Crystal  Space group  Functional  Calculated band gap [eV]
MoSn<sub>2</sub>  I4/mcm, tetragonal  OFR2  0.00